Simulation summary

Calculations on interstitial Co in amorphous MgSiO<sub>3</sub> (in the +1 charge state, mean over the most stable site of each cell) with r²SCAN (remark: a learned potential made the glass) yield a QTAIM charge of Co of 0.74 e and a M<sub>tot</sub> of 2 μ_B.
With RPBE, we obtain for O diffusion along the Σ5 (001) twist grain boundary in bcc Mo (remark: the same calculation in r2SCAN missed its lab check) a segregation energy relative to the most stable site in bulk Mo (negative = favourable) of -2.39 eV.